When the step from cyclo[C(CHCH<sub>3</sub>)CHCHCHCH]* and O* (initial state) to cyclo[C(CHCH<sub>2</sub>)CHCHCHCH]* and OH* (final state) on the Ru(10-11) facet is calculated with optB88-vdW//rev-vdW-DF2 (remark: not checked against measurements), the ΔE of reaction with adsorbates at infinite separation is 0.16 eV.
We ran rev-vdW-DF2 on decomposition of adsorbed Mo(PF<sub>2</sub>)(PF<sub>3</sub>)<sub>2</sub> to adsorbed Mo(PF<sub>3</sub>)<sub>2</sub> and adsorbed PF<sub>2</sub> on the Mo(110) surface (remark: this method puts whole depositions too far uphill) and found that its ΔE of reaction with adsorbates at infinite separation is -1.08 eV.